DFT results

4H-SiC, O–Ti complex (O_i–Ti_Si), charge-state-specific ground-state geometry by r2SCAN meta-GGA (remark: not checked against measurements) => lowest principal value of the defect elastic dipole, q = +1, Fermi energy at the valence-band maximum (expansion positive) 4.0 eV, middle principal elastic dipole moment at charge +1, Fermi level at VBM (sign convention: positive expands the crystal) 20.1 eV, maximum principal elastic dipole, charge +1, EF − E_VBM = 0 (positive for expansion) 37.7 eV
wurtzite GaN [#186], Ga–P complex (Ga_i–P_N), charge-state-specific ground-state geometry by HSE06 hybrid DFT (remark: not checked against measurements) => lowest principal value of the defect elastic dipole, q = +3, Fermi energy at the valence-band maximum (expansion positive) 30.7 eV, middle principal elastic dipole moment at charge +3, Fermi level at VBM (sign convention: positive expands the crystal) 38.0 eV, maximum principal elastic dipole, charge +3, EF − E_VBM = 0 (positive for expansion) 38.8 eV
diamond cubic Si [#227], Te–S complex (Te_Si–S_Si), charge-state-specific ground-state geometry by r2SCAN meta-GGA => minimum principal component of the elastic dipole tensor for q = 0 (positive = expansive) 5.0 eV, intermediate eigenvalue of the elastic dipole tensor in charge state 0 (positive for lattice expansion) 5.0 eV, maximum eigenvalue of the elastic dipole tensor Pij for q = 0 (positive = expansive) 8.9 eV
monoclinic HfO2, Li–In complex (Li_i–In_Hf), charge-state-specific ground-state geometry by HSE06 hybrid DFT (remark: not checked against measurements) => minimum principal component of the elastic dipole tensor for q = 0 (positive = expansive) 2.3 eV, intermediate eigenvalue of the elastic dipole tensor in charge state 0 (positive for lattice expansion) 4.6 eV, maximum eigenvalue of the elastic dipole tensor Pij for q = 0 (positive = expansive) 10.9 eV
beta-Ga2O3 [#12], Zr–Li complex (Zr_Ga–Li_Ga), charge-state-specific ground-state geometry by r2SCAN meta-GGA (remark: the supercell may bias an open shell's anisotropy; not checked against measurements) => minimum principal component of the elastic dipole tensor for q = 0 (positive = expansive) 4.1 eV, intermediate eigenvalue of the elastic dipole tensor in charge state 0 (positive for lattice expansion) 11.0 eV, maximum eigenvalue of the elastic dipole tensor Pij for q = 0 (positive = expansive) 11.3 eV
θ-Al2O3, F–F complex (F_O–F_O), charge-state-specific ground-state geometry by DD-r²SCAN (remark: not checked against measurements) => minimum principal component of the elastic dipole tensor for q = 0 (positive = expansive) 3.5 eV, intermediate eigenvalue of the elastic dipole tensor in charge state 0 (positive for lattice expansion) 9.1 eV, maximum eigenvalue of the elastic dipole tensor Pij for q = 0 (positive = expansive) 11.5 eV
ordered Hf0.5Zr0.5O2 [#7], vacancy–Sc complex (V_O–Sc_Hf), ordered phase of the alloy, minimum-energy defect configuration at each q by HSE06 hybrid DFT (remark: not checked against measurements) => lowest principal value of the defect elastic dipole, q = -1, Fermi energy at the valence-band maximum (expansion positive) -4.1 eV, middle principal elastic dipole moment at charge -1, Fermi level at VBM (sign convention: positive expands the crystal) -3.0 eV, maximum principal elastic dipole, charge -1, EF − E_VBM = 0 (positive for expansion) 2.0 eV
wurtzite AlN [P63mc], Sc on Al's site next to Y on Al's site, in its lowest form at each charge by HSEsol (remark: not checked against measurements) => minimum principal component of the elastic dipole tensor for q = 0 (positive = expansive) 17.4 eV, intermediate eigenvalue of the elastic dipole tensor in charge state 0 (positive for lattice expansion) 29.5 eV, maximum eigenvalue of the elastic dipole tensor Pij for q = 0 (positive = expansive) 30.2 eV